Simulation summary

Task: estimate the r2SCAN result for Ag<sub>7</sub>Au<sub>2</sub> in P-31m.
Answer: mean interband ε2 from 800 to 2500 nm 14

Task: estimate the r2SCAN result for Ti2Al4C5 in R-3m.
Answer: mean interband ε2 from 800 to 2500 nm 11

Task: estimate the r2SCAN+rVV10 result for Cu<sub>2</sub>Sb<sub>2</sub>S<sub>5</sub> in C2/m.
Answer: mean interband ε2 from 800 to 2500 nm 10

Q: What does r2SCAN+rVV10 give for PdSbTe in P21/c?
A: The mean interband ε2 from 800 to 2500 nm is 28.

Q: What does r2SCAN give for Zr<sub>4</sub>VFe<sub>5</sub> in P4/mmm?
A: The mean interband ε2 from 800 to 2500 nm is 45.

Q: What does r2SCAN give for Ca2Ni2Ge2N in C2/m?
A: The mean interband ε2 from 800 to 2500 nm is 26.

Q: What does r2SCAN+rVV10 give for La<sub>4</sub>IrPtI<sub>2</sub> in P2/m?
A: The mean interband ε2 from 800 to 2500 nm is 16.

Task: estimate the r2SCAN result for Pd<sub>2</sub>CuAg<sub>6</sub> in C2/m.
Answer: mean interband ε2 from 800 to 2500 nm 13

Task: estimate the r2SCAN result for Sc<sub>2</sub>ZnSn in P4/mmm.
Answer: mean interband ε2 from 800 to 2500 nm 22

Task: estimate the r2SCAN result for ScCuAl<sub>4</sub> in Cmcm.
Answer: mean interband ε2 from 800 to 2500 nm 49

Task: estimate the r2SCAN result for YAu8Al2 in C2/m.
Answer: mean interband ε2 from 800 to 2500 nm 47

Task: estimate the r2SCAN result for Zr<sub>5</sub>CdPb<sub>3</sub> in P6<sub>3</sub>/mcm.
Answer: mean interband ε2 from 800 to 2500 nm 26

Q: What does r2SCAN give for CuAgAu<sub>2</sub> in Pmm2?
A: The mean interband ε2 from 800 to 2500 nm is 25.

Task: estimate the r2SCAN result for SrLa2Co in R-3m.
Answer: mean interband ε2 from 800 to 2500 nm 37

Q: What does r2SCAN give for Sc<sub>2</sub>MgRh<sub>4</sub>In in R-3m?
A: The mean interband ε2 from 800 to 2500 nm is 41.

Q: What does r2SCAN give for MnFe<sub>3</sub>Co<sub>4</sub> in P4/mmm?
A: The mean interband ε2 from 800 to 2500 nm is 19.

Q: What does r2SCAN give for Zr<sub>2</sub>IrSi<sub>2</sub> in Immm?
A: The mean interband ε2 from 800 to 2500 nm is 34.

Task: estimate the r2SCAN result for CaScP in I4/mmm.
Answer: mean interband ε2 from 800 to 2500 nm 8.5

Task: estimate the r2SCAN result for HfAu<sub>8</sub>Zn<sub>2</sub> in C2/m.
Answer: mean interband ε2 from 800 to 2500 nm 46

Q: What does r2SCAN give for BaLaPt<sub>8</sub>B<sub>2</sub> in P6/mmm?
A: The mean interband ε2 from 800 to 2500 nm is 34.

Task: estimate the r2SCAN result for LaMgSi in Pnma.
Answer: mean interband ε2 from 800 to 2500 nm 21

Task: estimate the r2SCAN result for BaSn4 in I4/mmm.
Answer: mean interband ε2 from 800 to 2500 nm 23

Q: What does r2SCAN give for Y2Pt3AgSn4 in P-4m2?
A: The mean interband ε2 from 800 to 2500 nm is 22.

Q: What does r2SCAN give for Y2Ir2Sn in C2/c?
A: The mean interband ε2 from 800 to 2500 nm is 32.